Simulation summary

compound	symmetry	functional	remark	ΔH_mix relative to ScIr3B2 (P6/mmm) and ScCo3B2 (P6/mmm) [meV per atom]
Sc2Co3Ir3B4	Cmmm	HSE03	doubtful: the cell and its end members may not have kept one structure	9.001